DFT results

- HfSiC2 (R3m), neutral silicon vacancy (V_Si), 28-atom supercell, elemental reference states: LDA (remark: doubtful: it includes the strain energy of another functional's geometry) defect formation energy 6.8 eV
- ordered Mg0.25Cd0.5Zn0.25O (P3m1), neutral zinc vacancy (V_Zn), 32-atom supercell, elemental reference states: PBEsol defect formation energy 5.7 eV